[DFT (PBEsol)] MgZn3Se2Te2 [Cm]: hole conductivity effective mass (directional harmonic mean) = 0.251 mₑ, shear modulus (VRH average) = 21.02 GPa, Young's modulus (Voigt–Reuss–Hill average) = 55.50 GPa, Poisson's ratio (Hill) = 0.320, polycrystalline longitudinal sound velocity = 3.975 km/s
[DFT (PBEsol)] LaCuSnS3 [P21/m]: hole conductivity effective mass (directional harmonic mean) = 0.776 mₑ, shear modulus (VRH average) = 16.03 GPa, Young's modulus (Voigt–Reuss–Hill average) = 41.90 GPa, Poisson's ratio (Hill) = 0.307, polycrystalline longitudinal sound velocity = 3.368 km/s
[r2SCAN+D3(BJ)-ATM] RbLuRuH6 [F-43m, No. 216] (remark: doubtful): hole conductivity effective mass (directional harmonic mean) = 4.143 mₑ
[DFT-LDA] Sr4O2I3Br [Cm, No. 8] (remark: doubtful): hole conductivity effective mass (directional harmonic mean) = 1.092 mₑ
[GLLB-SC] SnHgS2 [R3m]: hole conductivity effective mass (directional harmonic mean) = 0.787 mₑ
[DFT (r2SCAN)] MgCd2SSe2 [Cmc21, No. 36]: hole conductivity effective mass (directional harmonic mean) = 0.482 mₑ
[PBEsol+U] MgZn2Al2O6 [R3m, No. 160]: hole conductivity effective mass (directional harmonic mean) = 3.338 mₑ
[r2SCAN+D3(BJ)-ATM] ordered LiTe0.75S0.25 [P1, No. 1]: hole conductivity effective mass (directional harmonic mean) = 0.753 mₑ
[DFT (PBEsol)] Ba2Y2O5 [Ima2, No. 46] (remark: doubtful): hole conductivity effective mass (directional harmonic mean) = 0.880 mₑ
[TASK] PbPO2Br [I4mm]: hole conductivity effective mass (directional harmonic mean) = 0.820 mₑ
[DFT (r2SCAN)] Ba2ZnAsSb [P21/m, No. 11]: hole conductivity effective mass (directional harmonic mean) = 0.216 mₑ
[DFT (PBEsol)] Ag2ZnSiS2Te2 [C2, No. 5] (remark: doubtful): hole conductivity effective mass (directional harmonic mean) = 0.305 mₑ
[DFT (r2SCAN)] Y2SnSe4 [C2/m, No. 12]: hole conductivity effective mass (directional harmonic mean) = 0.553 mₑ
[DFT (PBEsol)] CsMg4P2As [P4/mmm, No. 123]: hole conductivity effective mass (directional harmonic mean) = 1.309 mₑ, shear modulus (VRH average) = 19.31 GPa, Young's modulus (Voigt–Reuss–Hill average) = 47.72 GPa, single-crystal elastic constant C11 = 84.71 GPa, single-crystal elastic constant C12 = 14.66 GPa
[SCAN+rVV10] ordered Si0.5Ge0.5S2 [P21, No. 4]: hole conductivity effective mass (directional harmonic mean) = 1.529 mₑ, mixing energy relative to SiS2 and GeS2 in the P21/c structure = 0.006 meV atom⁻¹
[TASK] HfHgSe2 [P3m1, No. 156]: hole conductivity effective mass (directional harmonic mean) = 1.060 mₑ